We ran ωB97M-V//ωB97X-D3(BJ) on gaseous ZrMe3 (name: trimethylzirconium) and found that its Zr 4d character of the vertically ionized orbital is 69 %, its Zr 5s character of the vertically ionized orbital is 24 %, its hole-orbital weight outside the occupied free-atom shells (vertical ionization) is 4 % and its rms radius of the hole orbital for vertical ionization is 1.6 Å. We ran ωB97M-V//ωB97X-D3(BJ) on gaseous ZrCl2(OEt) (name: dichloro(ethoxo)zirconium) and found that its Zr 4d character of the vertically ionized orbital is 68 %, its Zr 5s character of the vertically ionized orbital is 27 %, its hole-orbital weight outside the occupied free-atom shells (vertical ionization) is 4 % and its rms radius of the hole orbital for vertical ionization is 1.6 Å. We ran ωB97M-V//ωB97X-D3(BJ) on gaseous ZrCl2(NEtMe) (name: dichloro(ethylmethylamido)zirconium) and found that its Zr 4d character of the vertically ionized orbital is 70 %, its Zr 5s character of the vertically ionized orbital is 25 %, its hole-orbital weight outside the occupied free-atom shells (vertical ionization) is 4 % and its rms radius of the hole orbital for vertical ionization is 1.6 Å. When gaseous ZrBr2 (name: zirconium dibromide) is calculated with ωB97M-V//ωB97X-D3(BJ) (remark: not a one-electron transition, so may not be a spectrum's first strong band), the Zr 4d character of the vertically ionized orbital is 92 %, the hole-orbital weight outside the occupied free-atom shells (vertical ionization) is 6 % and the rms radius of the hole orbital for vertical ionization is 1.3 Å. When gaseous ZrFCl (name: chlorofluorozirconium) is calculated with ωB97M-V//ωB97X-D3(BJ) (remark: not a one-electron transition, so may not be a spectrum's first strong band), the Zr 4d character of the vertically ionized orbital is 89 %, the hole-orbital weight outside the occupied free-atom shells (vertical ionization) is 8 % and the rms radius of the hole orbital for vertical ionization is 1.4 Å. We ran ωB97M-V//ωB97X-D3(BJ) on gaseous ZrCl2 (name: zirconium dichloride) (remark: not a one-electron transition, so may not be a spectrum's first strong band) and found that its Zr 4d character of the vertically ionized orbital is 90 %, its hole-orbital weight outside the occupied free-atom shells (vertical ionization) is 7 % and its rms radius of the hole orbital for vertical ionization is 1.3 Å. We ran ωB97M-V//ωB97X-D3(BJ) on gaseous Zr(MeCp)2(OMe) (name: methoxobis(methylcyclopentadienyl)zirconium) and found that its Zr 4d character of the vertically ionized orbital is 76 %, its Zr 5s character of the vertically ionized orbital is 11 %, its C 2p character of the vertically ionized orbital is 10 % and its rms radius of the hole orbital for vertical ionization is 1.7 Å. We ran ωB97M-V//ωB97X-D3(BJ) on gaseous ZrCpCl (name: chloro(cyclopentadienyl)zirconium) and found that its Zr 4d character of the vertically ionized orbital is 53 %, its Zr 5s character of the vertically ionized orbital is 42 % and its rms radius of the hole orbital for vertical ionization is 1.8 Å.